PBEsol run on Ba2InSbO6 (space group No. 148) (remark: doubtful) finished: avg. NN distance rNN = 2.187 angstrom
PBEsol run on SrPd5 (space group No. 191), with the lattice vectors of SrCu5 finished: avg. NN distance rNN = 2.563 angstrom, mean radius of the first coordination shell around the palladium site = 2.513 angstrom
PBE+D3(BJ) run on FeTaP2I2 (space group P-6m2), +1.6% biaxial strain in the (0001) plane, other dimensions held finished: avg. NN distance rNN = 2.538 angstrom, shortest bond length from Fe to its first coordination sphere = 2.298 angstrom, longest Fe bond length in the first coordination shell = 2.298 angstrom
PBEsol run on AuAsZr2O6 (space group No. 123), with the lattice vectors of AuSbZr2O6 finished: avg. NN distance rNN = 2.188 angstrom, ⟨dNN⟩ (As site, 12-fold coordination) = 2.659 angstrom
PBEsol run on Zn3S2Se (space group Imm2), -3% biaxial strain in the (010) plane, other dimensions held finished: avg. NN distance rNN = 2.295 angstrom, shortest bond length from Zn to its first coordination sphere = 2.278 angstrom, longest Zn bond length in the first coordination shell = 2.395 angstrom
LDA run on InNbS3, sheet, +0.75% biaxial strain in its plane finished: avg. NN distance rNN = 2.384 angstrom, geometric thickness (center to center of the outermost atoms) = 6.180 angstrom, shortest bond length from In to its first coordination sphere = 2.491 angstrom, longest In bond length in the first coordination shell = 2.739 angstrom
PBE run on CuPt-ordered In2PAs, [0001] axis strained by +1%, remaining dimensions unchanged finished: avg. NN distance rNN = 2.613 angstrom, shortest bond length from P to its first coordination sphere = 2.594 angstrom, longest P bond length in the first coordination shell = 2.611 angstrom
PBEsol run on silicon carbide (space group No. 156), [0001], [1-100] shear strain component = +1.12% finished: avg. NN distance rNN = 1.883 angstrom, shortest bond length from Si to its first coordination sphere = 1.882 angstrom, longest Si bond length in the first coordination shell = 1.895 angstrom
PBEsol run on Cd2As2O7 (space group Fd-3m), on the lattice of Cd2Sb2O7 finished: avg. NN distance rNN = 2.037 angstrom, ⟨dNN⟩ (As site, 6-fold coordination) = 1.962 angstrom
PBEsol run on rock-salt indium antimonide, [111] axis strained by +1%, remaining dimensions unchanged finished: avg. NN distance rNN = 3.029 angstrom, shortest bond length from In to its first coordination sphere = 3.029 angstrom, longest In bond length in the first coordination shell = 3.029 angstrom
PBEsol run on LaCN2Cl (space group No. 11), (001)-plane biaxial strain: +4.5%, cell clamped out of plane finished: avg. NN distance rNN = 1.865 angstrom, shortest bond length from La to its first coordination sphere = 2.567 angstrom, longest La bond length in the first coordination shell = 2.742 angstrom
PBEsol run on MnAuNiIn (space group No. 216), [110], [001] shear strain component = +3.38% finished: avg. NN distance rNN = 2.649 angstrom, shortest bond length from In to its first coordination sphere = 2.684 angstrom, longest In bond length in the first coordination shell = 2.727 angstrom
PBE+D3(BJ) run on vanadium(II) chloride (space group No. 12), [010], [001] shear strain component = +3% finished: avg. NN distance rNN = 2.447 angstrom, shortest bond length from Cl to its first coordination sphere = 2.447 angstrom, longest Cl bond length in the first coordination shell = 2.460 angstrom
PBEsol run on zirconium nitride (space group No. 225), with the lattice vectors of TiN finished: avg. NN distance rNN = 2.103 angstrom, ⟨dNN⟩ (Zr site, 6-fold coordination) = 2.103 angstrom
PBEsol run on Na6CS (space group No. 187), with the lattice vectors of Na6CSe finished: avg. NN distance rNN = 2.687 angstrom, ⟨dNN⟩ (S site, 11-fold coordination) = 3.141 angstrom
LDA run on Al3PAsSb (space group No. 44), with the lattice vectors of Ga3PAsSb finished: avg. NN distance rNN = 2.431 angstrom, ⟨dNN⟩ (Al site, 4-fold coordination) = 2.463 angstrom